formula & space group & theory & bulk modulus [GPa] \\
\hline
Pt$_{5}$Co$_{2}$Fe & Cm & PET-OMat-S (machine-learned potential) & 157 \\